* gas-phase dissociative ionization e⁻ + GaMe2Et → GaMeEt⁺ + CH3 + 2 e⁻: PBE0-D3(BJ)//ωB97X-D3(BJ) (remark: not checked against measurements) thermochemical threshold energy at 0 K 8.94 eV
* gas-phase ion-pair formation e⁻ + Si(NMe2)(OMe)3 → Si(OMe)3⁺ + NMe2⁻ + e⁻: r2SCAN-D4//ωB97X-D3(BJ) (remark: not checked against measurements) thermochemical threshold energy at 0 K 9.81 eV
* Cl-atom loss on electron ionization of gaseous C₂Cl₄ (products: CCl₂CCl⁺ + Cl + 2 e⁻), parent molecule: tetrachloroethylene: ωB97M-V//ωB97X-D3(BJ) thermochemical threshold energy at 0 K 12.53 eV
* NiCl(NH₃) + Cl⁻ channel of DEA to gaseous NiCl₂(NH₃): PBE0-D3(BJ)//ωB97X-D3(BJ) (remark: not checked against measurements) thermochemical threshold energy at 0 K -0.17 eV
* gas-phase dissociative electron attachment e⁻ + P(OMe)2 → P(OMe) + OCH3⁻: B2GP-PLYP-D3(BJ)//ωB97X-D3(BJ) (remark: not checked against measurements) thermochemical threshold energy at 0 K 2.06 eV
* gas-phase dissociative ionization e⁻ + HfCpH2 → HfCpH + H⁺ + 2 e⁻: ωB97M-V//ωB97X-D3(BJ) (remark: not checked against measurements; a ground state's spin is unsure; spin-contaminated; a structure keeps a stray imaginary mode) thermochemical threshold energy at 0 K 16.56 eV
* RuI(CO)₄ + I⁻ channel of DEA to gaseous RuI₂(CO)₄: B2GP-PLYP-D3(BJ)//ωB97X-D3(BJ) (remark: not checked against measurements) thermochemical threshold energy at 0 K -0.67 eV
* gas-phase electron-impact dissociative ionization SiHClI + e⁻ → Cl⁺ + SiHI + 2e⁻: PBE0-D3(BJ)//ωB97X-D3(BJ) (remark: not checked against measurements) thermochemical threshold energy at 0 K 16.45 eV